Simulation summary

| Compound | Symmetry | System | Functional | E$_{vac}$ − E$_{F}$ [eV] |
|---|---|---|---|---|
| AlTiTe | P4/nmm | (001) surface | r2SCAN+rVV10 | 4.66 |
| HgBi$_{2}$ | No. 164 | (11$\bar{2}$0) surface plane | r2SCAN+rVV10 | 4.12 |
| A15 Mo$_{3}$Ir | - | (211) surface plane | DFT-PBEsol | 4.58 |
| Nb$_{19}$Ge$_{5}$ | No. 147 | (3$\bar{2}$$\bar{1}$2) surface plane | DFT-r2SCAN | 3.83 |
| La$_{2}$RuN$_{3}$ | No. 15 | (101) surface plane | r2SCAN+rVV10 | 2.55 |
| TiNb$_{2}$C$_{3}$ | No. 71 | (010) surface plane | DFT-r2SCAN | 3.62 |
| Fe3PdN | Pm-3m | (310) surface | DFT-r2SCAN | 4.11 |
| Fe3Ni | P4/mmm | (221) surface | DFT-r2SCAN | 4.21 |
| Au$_{2}$Zn$_{3}$ | No. 63 | (010) surface plane | r2SCAN+rVV10 | 4.68 |
| UNi3 | P63/mmc | (10-11) surface | DFT-r2SCAN | 3.96 |
| L12 ZrIr3 | Pm-3m | (211) surface | r2SCAN+rVV10 | 4.55 |
| ScAlGe | No. 63 | (130) surface plane | DFT-r2SCAN | 4.15 |
| Ti$_{3}$CN | No. 12 | (131) surface plane | DFT-r2SCAN | 3.63 |
| SrAg2Sn2 | I4/mmm | (101) surface | DFT-r2SCAN | 3.30 |
| Nb$_{2}$CoB$_{2}$ | No. 127 | (100) surface plane | DFT-r2SCAN | 4.41 |
| PbSe2 | I4/mcm | (301) surface | r2SCAN+rVV10 | 5.08 |